{"formula": "Langmuir–Hinshelwood step cyclo[C(C(C)(CH3))CHCC(C)CHCH](a) + O(a) → cyclo[C(C(C)(CH2))CHCC(C)CHCH](a) + OH(a) over Ru(10-11)", "xc": "harmonic transition-state theory on RPBE//rev-vdW-DF2", "log10 of the forward rate constant in site⁻¹ s⁻¹ at 200 °C and unit coverages": -4.9, "log10 of the forward rate constant in site⁻¹ s⁻¹ at 300 °C and unit coverages": -1.8, "log10 of the forward rate constant in site⁻¹ s⁻¹ at 400 °C and unit coverages": 0.4, "log10 of the reverse rate coefficient in s⁻¹ per surface site at 300 °C, for unit coverages of the reacting species": 6.0}
{"formula": "amorphous Ga-Zn oxide (Ga:Zn = 1:1)", "case": "Zn atom (bonded to 4 O; to 3 O without the defect; 3.50 Å from the defect) at an O vacancy (charge +2; the missing O was bonded to 2 Ga and 1 Zn; nearest metals Ga at 1.9 Å, Ga at 2.0 Å, Zn at 2.2 Å, Zn at 3.1 Å and Ga at 3.2 Å)", "xc": "HSE06 on r²SCAN geometries", "remark": "such values missed their lab check; a learned potential made the glass; the sign means little, as η is near 1", "C_Q(⁶⁷Zn) [MHz]": -33.3}